Calculated properties

When WCl5 + Al(C2H5)3 → W(C2H5)Cl4 + Al(C2H5)2Cl (gas-phase ligand exchange) is calculated with ωB97X-D3(BJ), the change in entropy from reactants to products at 298 K and 1 bar is 7.7 J/(mol K) and the ΣZPE(products) − ΣZPE(reactants) is 4.6 kJ mol⁻¹. When the gas-phase reaction Pt(CH3O)F5 + CH3OH → Pt(CH3O)2F4 + HF is calculated with ωB97X-D3(BJ) (remark: a species has a lower, rearranged form), the change in entropy from reactants to products at 298 K and 1 bar is -33.8 J/(mol K) and the ΣZPE(products) − ΣZPE(reactants) is -9.0 kJ mol⁻¹. When the gas-phase protolysis Pt(CH3O)(MeCp)(CH3)2 + CH3OH → Pt(CH3O)2(MeCp)(CH3) + CH4 is calculated with ωB97X-D3(BJ), the change in entropy from reactants to products at 298 K and 1 bar is -34.9 J/(mol K) and the ΣZPE(products) − ΣZPE(reactants) is -3.9 kJ mol⁻¹. We ran ωB97X-D3(BJ) on the gas-phase abstraction Ru(acac)2(CO)2 + CH3 → Ru(CH3C(O)CHC(CH2)O)(acac)(CO)2 + CH4 (acac: acetylacetonate) and found that its change in entropy from reactants to products at 298 K and 1 bar is -7.0 J/(mol K) and its ΣZPE(products) − ΣZPE(reactants) is 4.8 kJ mol⁻¹. We ran ωB97X-D3(BJ) on the gas-phase protolysis Ti(NH2)I3 + NH3 → Ti(NH2)2I2 + HI and found that its change in entropy from reactants to products at 298 K and 1 bar is -8.2 J/(mol K) and its ΣZPE(products) − ΣZPE(reactants) is -11.4 kJ mol⁻¹. When the gas-phase protolysis InCl2F + HF → InClF2 + HCl is calculated with ωB97X-D3(BJ), the change in entropy from reactants to products at 298 K and 1 bar is 3.9 J/(mol K) and the ΣZPE(products) − ΣZPE(reactants) is -4.9 kJ mol⁻¹. When the oxidative addition of HF to Rh(acac)(CO) to form RhH(acac)F(CO) in the gas phase (acac: acetylacetonate) is calculated with ωB97X-D3(BJ) (remark: a species has a lower, rearranged form), the change in entropy from reactants to products at 298 K and 1 bar is -140.5 J/(mol K) and the ΣZPE(products) − ΣZPE(reactants) is 4.4 kJ mol⁻¹. We ran ωB97X-D3(BJ) (ωB97X-V for some structures) on the gas-phase oxidative addition Ru(cymene) + CH3OH → RuH(cymene)(CH3O) (cymene: p-cymene) and found that its change in entropy from reactants to products at 298 K and 1 bar is -183.4 J/(mol K) and its ΣZPE(products) − ΣZPE(reactants) is 2.3 kJ mol⁻¹. When the formation of NiCl and SiCl4 from NiCl2 and SiCl3 via gas-phase abstraction is calculated with ωB97X-D3(BJ), the change in entropy from reactants to products at 298 K and 1 bar is -30.3 J/(mol K) and the ΣZPE(products) − ΣZPE(reactants) is 2.2 kJ mol⁻¹. We ran ωB97X-D3(BJ) on the gas-phase reaction SiH2Cl2 + CH3C(O)OH → SiH2ClOC(CH3)(O) + HCl and found that its change in entropy from reactants to products at 298 K and 1 bar is -20.9 J/(mol K) and its ΣZPE(products) − ΣZPE(reactants) is -11.0 kJ mol⁻¹. We ran ωB97X-D3(BJ) on the gas-phase abstraction Pt(acac)2 + NH2 → Pt(CH3C(O)CHC(CH2)O)(acac) + NH3 (acac: acetylacetonate) and found that its change in entropy from reactants to products at 298 K and 1 bar is 6.1 J/(mol K) and its ΣZPE(products) − ΣZPE(reactants) is 4.9 kJ mol⁻¹. When the gas-phase protolysis SiHCl2OH + H2O → SiHCl(OH)2 + HCl is calculated with ωB97X-D3(BJ), the change in entropy from reactants to products at 298 K and 1 bar is 1.6 J/(mol K) and the ΣZPE(products) − ΣZPE(reactants) is -5.6 kJ mol⁻¹. We ran ωB97X-D3(BJ) on the gas-phase protolysis Ni(Me-amd)2 + HI → Ni(Me-amd)I + HMe-amd (HMe-amd: N,N'-dimethylacetamidine, Me-amd: N,N'-dimethylacetamidinate) and found that its change in entropy from reactants to products at 298 K and 1 bar is 65.6 J/(mol K) and its ΣZPE(products) − ΣZPE(reactants) is 14.6 kJ mol⁻¹. When the gas-phase abstraction Ir(CH3NC(CH3)NCH3)(CO)2 + OH → Ir(CH3NC(CH2)NCH3)(CO)2 + H2O (Me-amd: N,N'-dimethylacetamidinate) is calculated with ωB97X-D3(BJ), the change in entropy from reactants to products at 298 K and 1 bar is 2.9 J/(mol K) and the ΣZPE(products) − ΣZPE(reactants) is -1.9 kJ mol⁻¹. When the gas-phase silylation TaH3Cp2 + SiH4 → TaH3(SiH3)Cp + CpH is calculated with ωB97X-D3(BJ), the change in entropy from reactants to products at 298 K and 1 bar is 62.2 J/(mol K) and the ΣZPE(products) − ΣZPE(reactants) is -4.6 kJ mol⁻¹. When PtF6 + SiH2Cl2 → PtHF5 + SiHCl2F (gas-phase ligand exchange) is calculated with ωB97X-D3(BJ) (remark: a species has a lower, rearranged form), the change in entropy from reactants to products at 298 K and 1 bar is 44.8 J/(mol K) and the ΣZPE(products) − ΣZPE(reactants) is -1.4 kJ mol⁻¹.